Ti2RuAl3 (space group P3m1)
functional: rSCAN
DOS within ~0.2 eV of EF: 0.877 states/eV per atom